## wurtzite GaN with 33.3% La on the cation sublattice, (0001) film, -1% epitaxial strain, one Ga32La16N48 SQS supercell
r2SCAN results
remark: not checked against measurements
ε⊥^S (static, E ⊥ c): 17.49
static relative permittivity εr along c at constant strain: 19.41

## wurtzite AlN co-doped with B (12.5% of cation sites) and La (12.5% of cation sites), zero stress, one Al36B6La6N48 special quasirandom structure (SQS)
HSE06 results
ε⊥^S (static, E ⊥ c): 12.24
static relative permittivity εr along c at constant strain: 13.49

## wurtzite AlN co-doped with Sr (4.17% of cation sites) and Ge (4.17% of cation sites), zero stress, one Al44Sr2Ge2N48 special quasirandom structure (SQS)
PBEsol results
ε⊥^S (static, E ⊥ c): 8.76
static relative permittivity εr along c at constant strain: 10.88

## wurtzite AlN co-doped with Mg (12.5% of cation sites) and Ge (12.5% of cation sites), zero stress, one Al36Mg6Ge6N48 special quasirandom structure (SQS)
HSE06 results
ε⊥^S (static, E ⊥ c): 8.09
static relative permittivity εr along c at constant strain: 9.40

## wurtzite AlN with Mg on 25% of the cation sites and Zr on 25% of the cation sites, with the dopants filling adjacent basal planes in turn, stress-free, Al24Mg12Zr12N48 cell
HSE06 results
ε⊥^S (static, E ⊥ c): 9.99
static relative permittivity εr along c at constant strain: 11.11

## wurtzite Al0.75Sc0.25N with O on 6.25% of the anion sites and compensating vacancies on 2.08% of the cation sites, (0001) film at 0% biaxial strain, one quasi-random Al35Sc12N45O3 cell
PBEsol results
remark: not checked against measurements
ε⊥^S (static, E ⊥ c): 9.38
static relative permittivity εr along c at constant strain: 12.33

## wurtzite ZnO with 75% Mg on the cation sublattice, zero stress, one Mg36Zn12O48 special quasirandom structure (SQS)
LDA results
remark: not checked against measurements
ε⊥^S (static, E ⊥ c): 6.11
static relative permittivity εr along c at constant strain: 7.42

## wurtzite ZnO with 25% Be on the cation sublattice, (0001) film, +2% epitaxial strain, one Zn36Be12O48 SQS supercell
LDA results
remark: not checked against measurements
ε⊥^S (static, E ⊥ c): 9.28
static relative permittivity εr along c at constant strain: 10.10

## wurtzite AlN co-doped with Zn (12.5% of cation sites) and Ge (12.5% of cation sites), zero stress, one Al36Zn6Ge6N48 special quasirandom structure (SQS)
PBEsol results
ε⊥^S (static, E ⊥ c): 9.08
static relative permittivity εr along c at constant strain: 10.47

## wurtzite AlN with 33.3% In on the cation sublattice, (0001) film, +3% epitaxial strain, one Al32In16N48 SQS supercell
LDA results
remark: not checked against measurements
ε⊥^S (static, E ⊥ c): 10.13
static relative permittivity εr along c at constant strain: 11.61

## wurtzite GaN with Mg on 8.33% of the cation sites and Sn on 8.33% of the cation sites, stress-free, one quasi-random Ga40Mg4Sn4N48 cell
r2SCAN+rVV10 results
remark: not checked against measurements
ε⊥^S (static, E ⊥ c): 9.89
static relative permittivity εr along c at constant strain: 11.14

## wurtzite AlN co-doped with Zn (16.7% of cation sites) and Ge (16.7% of cation sites), zero stress, one Al32Zn8Ge8N48 special quasirandom structure (SQS)
r2SCAN results
ε⊥^S (static, E ⊥ c): 8.74
static relative permittivity εr along c at constant strain: 9.87

## wurtzite AlN co-doped with Mg (16.7% of cation sites) and Ti (16.7% of cation sites), (0001) film, +3% epitaxial strain, one Al32Mg8Ti8N48 SQS supercell
PBEsol results
remark: not checked against measurements
ε⊥^S (static, E ⊥ c): 10.52
static relative permittivity εr along c at constant strain: 15.17

## wurtzite GaN co-doped with Mg (16.7% of cation sites) and Zr (16.7% of cation sites), zero stress, one Ga32Mg8Zr8N48 special quasirandom structure (SQS)
LDA results
remark: not checked against measurements
ε⊥^S (static, E ⊥ c): 11.05
static relative permittivity εr along c at constant strain: 14.11

## wurtzite AlN with Sc on 29.2% of the cation sites, stress-free, one quasi-random Al34Sc14N48 cell
HSE06 results
ε⊥^S (static, E ⊥ c): 9.06
static relative permittivity εr along c at constant strain: 12.17

## wurtzite Al0.75Sc0.25N with 8.33% Ga on the cation sublattice, (0001) film, -3% epitaxial strain, one Al32Sc12Ga4N48 SQS supercell
r2SCAN+rVV10 results
remark: not checked against measurements
ε⊥^S (static, E ⊥ c): 8.91
static relative permittivity εr along c at constant strain: 10.64

## wurtzite AlN with O on 12.5% of the anion sites and compensating vacancies on 4.17% of the cation sites, stress-free, Al46N42O6 cell
HSE06 results
ε⊥^S (static, E ⊥ c): 7.32
static relative permittivity εr along c at constant strain: 9.84

## wurtzite ZnO with Li on 4.17% of the cation sites and Ga on 4.17% of the cation sites, stress-free, one quasi-random Zn44Li2Ga2O48 cell
r2SCAN+rVV10 results
remark: not checked against measurements
ε⊥^S (static, E ⊥ c): 8.64
static relative permittivity εr along c at constant strain: 9.47

## wurtzite-type ZnO containing In at 12.5% of cation sites and charge-balancing cation vacancies at 6.25% of cation sites, zero stress, one Zn39In6O48 special quasirandom structure (SQS)
r2SCAN+rVV10 results
remark: not checked against measurements
ε⊥^S (static, E ⊥ c): 9.20
static relative permittivity εr along c at constant strain: 11.35

## boron-doped wurtzite AlN, 16.7% of cation sites, column-ordered along the c direction, Al40B8N48 cell at its equilibrium lattice parameters
PBEsol results
ε⊥^S (static, E ⊥ c): 8.81
static relative permittivity εr along c at constant strain: 10.30

## wurtzite AlN co-doped with Mg (25% of cation sites) and Hf (25% of cation sites), zero stress, one Al24Mg12Hf12N48 special quasirandom structure (SQS)
HSE06 results
ε⊥^S (static, E ⊥ c): 9.28
static relative permittivity εr along c at constant strain: 14.77

## wurtzite GaN with Li on 8.33% of the cation sites and Si on 16.7% of the cation sites, stress-free, one quasi-random Ga36Si8Li4N48 cell
r2SCAN results
remark: not checked against measurements
ε⊥^S (static, E ⊥ c): 9.72
static relative permittivity εr along c at constant strain: 10.39

## wurtzite-type GaN containing Hf at 18.8% of cation sites and charge-balancing cation vacancies at 6.25% of cation sites, zero stress, one Ga36Hf9N48 special quasirandom structure (SQS)
r2SCAN results
remark: not checked against measurements
ε⊥^S (static, E ⊥ c): 10.52
static relative permittivity εr along c at constant strain: 15.18

## wurtzite AlN co-doped with Zn (4.17% of cation sites) and Ge (4.17% of cation sites), zero stress, one Al44Zn2Ge2N48 special quasirandom structure (SQS)
r2SCAN+rVV10 results
ε⊥^S (static, E ⊥ c): 7.94
static relative permittivity εr along c at constant strain: 9.31